Task: estimate the Boltzmann equation in r²SCAN+U result for chromium(II,III) fluoride (C2/c, No. 15).
Answer: relative coherence contribution to the lattice thermal conductivity at 300 K (r2SCAN+U) 15.31 % and mean relative phonon linewidth at 300 K (r2SCAN+U) 3.4 %